Computed values

r²SCAN+rVV10 gives (2,4-dimethylpentadienyl)(ethylcyclopentadienyl)ruthenium adsorbed on a full inhibitor layer of butylphosphonic acid (bound by BuPO3H2 + OH* → PC4H10O3* + H2O; 3.4 per nm²), less one molecule per cell, on non-crystalline SiO2 with 4.1 surface OH groups per square nanometer (lateral cell area: 1.45 nm²) (remark: not checked against measurements; one patch of a glass that a learned potential made; the slab has a lower form) a molecular adsorption energy (negative if bound) of -0.91 eV. optB88-vdW//r²SCAN+rVV10 gives bis(diethylamino)silane adsorbed on a full inhibitor layer of (dimethylamino)trimethylsilane (bound by SiMe3(NMe2) → SiC5H14N* + ½ H2; 1.9 per nm²), less one molecule per cell, on bare Ru(0001) (1.57 nm² cell) (remark: not checked against measurements; the inhibitors move aside, over an unknown barrier) a molecular adsorption energy (negative if bound) of -3.39 eV. r²SCAN+rVV10 predicts that tricarbonyl(trimethylenemethane)ruthenium adsorbed on a full inhibitor layer of butanal (bound by butanal → C4H7O* + ½ H2; 4.0 per nm²), less one molecule per cell, on clean (110) facet of W (lateral cell area: 1.48 nm²) (remark: not checked against measurements; it binds more strongly between the inhibitors) has a molecular adsorption energy (negative if bound) of -0.91 eV.